First-principles data

According to HSE06 on r2SCAN geometries, an O atom (bonded to 3 In and 1 Zn; 3.81 Å from the defect) at an O vacancy holding one H (charge -1; as H on metal; the missing O was bonded to 4 In; nearest metals In at 1.9 Å, In at 2.0 Å, In at 2.5 Å, In at 2.7 Å and Ga at 3.6 Å) in reduced-density amorphous InGaZnO4 (ρ = 5.53 g cm⁻³) (remark: such values missed their lab check; a learned potential made the glass; metals trap two of the electrons, and in HSE06 such forms are almost never as stable as charge +1; includes a lasting rearrangement of the glass) has a quadrupole coupling C_Q of ¹⁷O of 1.16 MHz.